r2SCAN meta-GGA run on Ba3CaPd8 (R3m) finished: interband part of Im ε(ω) at a photon energy of 3 eV = 13, interband part of Im ε(ω) at a photon energy of 5 eV = 6.5
r2SCAN meta-GGA run on Sc2Pt4GaAl (Amm2, #38) finished: Fermi-level DOS including spin-orbit effects = 0.50 per eV per atom
r2SCAN meta-GGA run on ScTi2V (P4/mmm, #123) finished: interband part of Im ε(ω) at a photon energy of 3 eV = 19, interband part of Im ε(ω) at a photon energy of 5 eV = 6.5
r2SCAN+rVV10 shifted to the HSE06 gap run on Tl5LaS4 (C2/m, #12) finished: calculated energy difference ΔE (absorption onset minus band gap) = 0.98 eV, direct absorption edge (α = 10 μm⁻¹) = 2.13 eV, coefficient of direct absorption for 589 nm light = 8.5 per μm, ideal solar conversion efficiency of a 0.5 micron thick PV cell without phonon-assisted absorption = 9.7 %
r2SCAN meta-GGA run on NbFeRuGa (F-43m, #216) finished: DOS effective mass md* of the conduction band = 1.1 m_e, NC (300 K) = 2.7e+19 cm⁻³, separation between the lowest conduction band and the next one of the same spin = 0.05 eV, mh = 0.37 m_e, DOS effective mass m*_DOS (holes) = 0.66 m_e, effective DOS Nv (T = 300 K) = 1.4e+19 cm⁻³
r2SCAN meta-GGA run on Ba3Tm4O9 (R32, #155) finished: ⟨V_Bader⟩(Ba) = 25.0 Å³, ⟨V_Bader⟩(Tm) = 12.5 Å³, ⟨V_Bader⟩(O) = 15.1 Å³
r2SCAN meta-GGA run on Ca2Cu5Zn5 (Pmmm, #47) finished: plasma frequency ωp = 6.64 eV, vF,rms = 8.27 ×10⁵ m/s, product of electrical resistivity ρ and carrier mean free path λ = 10.0 ×10⁻¹⁶ Ω m², ωp,min = 5.90 eV, maximum plasma frequency = 7.88 eV, resistivity × MFP along the best axis = 7.44 ×10⁻¹⁶ Ω m²
r2SCAN+rVV10 run on In2SnSbTe4 (P2/m, #10) finished: number of 5s electrons per indium atom in filled states = 1.6, occupied In 5s band center relative to the Fermi level = -4.37 eV, number of 5p electrons per indium atom in filled states = 1.5, number of 5s electrons per tin atom in filled states = 1.8, occupied Sn 5s band center relative to the Fermi level = -6.35 eV, number of 5p electrons per tin atom in filled states = 2.0
r2SCAN meta-GGA run on Sc2AuC (P63/mmc, #194) finished: Fermi-level density of states = 0.50 per eV per atom
r2SCAN meta-GGA run on Mn2Si (Immm, #71) finished: volume per atom = 12.7 Å3/atom
r2SCAN meta-GGA run on Sc3As2P (P-3m1) finished: 3d-projected local density of states at the Fermi level per eV per scandium atom = 0.13, 4s-projected local density of states at the Fermi level per eV per arsenic atom = 0.00, 4p-projected local density of states at the Fermi level per eV per arsenic atom = 0.085, 3p-projected local density of states at the Fermi level per eV per phosphorus atom = 0.065
r2SCAN+rVV10 run on CsCeSnS4 (P21/m, #11) finished: net magnetization = 0.00 Bohr magnetons per atom
r2SCAN meta-GGA run on K8Cr4UO18(NO3)2 (P-1, #2) finished: number of 5f electrons per uranium atom in filled states = 2.6, normalized first moment of the occupied U 5f projected density of states about the VBM = -1.72 eV, number of 2p electrons per nitrogen atom in filled states = 1.8, normalized first moment of the occupied N 2p projected density of states about the VBM = -7.57 eV, number of 2p electrons per oxygen atom in filled states = 4.7, normalized first moment of the occupied O 2p projected density of states about the VBM = -2.13 eV
r2SCAN meta-GGA run on YAg(SeO4)2 (R-3) finished: number of 2p electrons per oxygen atom in filled states = 4.9, normalized first moment of the occupied O 2p projected density of states about the VBM = -2.47 eV
HSE06 hybrid DFT run on NaPtUSe3 (Cmcm, #63) finished: calculated energy gap = 0.00 eV
r2SCAN shifted to the HSE06 gap run on SrAl2O4 (Pnma) finished: zero-frequency electronic refractive index = 1.80, optical dielectric constant = 3.22, index of refraction at 589 nm = 1.81, optical anisotropy Δn in the long-wavelength limit = 0.015, birefringence value (Δn) at λ = 589 nm = 0.016, Abbe's number = 72; vs experimental value: SrAl2O4 (P21): refractive index 1.649 (at 589 nm, least principal value)